First-principles data

compound & system & functional & remark & quadrupole coupling C_Q of ¹⁷O [MHz] \\
\hline
InGaZnO4 (amorphous, quench rate = 270 K/ps) & O atom (bonded to 3 In and 1 Zn at 2.00 to 2.22 Å), pristine, quenched model 6 & LAK on r2SCAN geometries & such values missed their lab check; a learned potential made the glass; the sign means little, as η is near 1 & -1.70 \\